Mn3Co4Pb [No. 139] by DFT-LDA (remark: doubtful: it includes the strain energy of another functional's geometry) => energy of formation 0.3 eV/atom
InAl2As3 [No. 44], (001) in-plane biaxial strain of -3.6% by AK13 => calculated band gap 2.2 eV
Fe3CoSn8 [No. 89] by r2SCAN meta-GGA => density of states within about 0.4 eV of the Fermi level 0.561 states/eV per atom, spin polarisation near the Fermi level -7.25 %, largest spin moment on one atom 2.765 μB
B4CO4 [I-4], at 10 GPa by r2SCAN meta-GGA => lowest optical phonon at the zone centre (negative if imaginary) 504.4 cm⁻¹, mean lattice thermal conductivity at 300 K 189.2 W/(m K), lattice thermal conductivity across the c axis at 300 K 190.4 W/(m K), lattice thermal conductivity along the c axis at 300 K 186.7 W/(m K), mean lattice thermal conductivity at 300 K with a single isotope of each element 204.1 W/(m K)
Sn3TeSe5 [No. 146] by r2SCAN+D3(BJ) => density 5.909 g/cm³, mean distance to the nearest neighbour 2.731 Å, lattice constant a 6.711 Å, lattice constant c 18.99 Å, mean distance from the Sn site to its 6 nearest neighbours 2.752 Å
barium hexafluoronickelate(IV) [No. 166], ε = +2% along [1-100], all other strain components zero by r2SCAN meta-GGA => mean distance to the nearest neighbour 1.908 Å, shortest distance from F to its first shell of neighbours 1.779 Å, longest distance from F to its first shell of neighbours 1.779 Å
InGa2P2Sb [Imm2], -1.5% uniaxial strain along [010] by PET-OMAD-S (machine-learned potential) (remark: without LO-TO splitting) => top optical phonon 331 cm-1
BaAg2SiSe4 [No. 121], (001) in-plane biaxial strain of +1.5% by MS-B86bl => volume 27 Å³/atom
Ti2NbFe2Pd [No. 139] by HSE06 hybrid DFT => density of states within about 0.4 eV of the Fermi level 0.437 states/eV per atom
Na4H2O2BrCl [No. 6] by SevenNet-0 (machine-learned potential) => shear modulus (Hill average) 8.36 GPa, Young's modulus (Hill average) 22.23 GPa, highest zone-centre vibration of the computed cell 3668 cm⁻¹, energy of mixing from Na2HOBr and Na2HOCl in the P21/m structure 2.170 meV/atom, Poisson's ratio (Hill average) 0.330, longitudinal speed of sound in a polycrystal 3.703 km/s
CuAgCdGeS2Te2 [C2] by DFT (PBEsol) => calculated band gap 0.0 eV
ordered Ta0.5Nb0.5P [No. 25], (010) in-plane biaxial strain of +0.75% by DFT (PBEsol) => density of states within about 0.2 eV of the Fermi level 0.110 states/eV per atom, energy relative to the unstrained cell 1.733 meV/atom, mean in-plane stress, positive in tension 2.447 GPa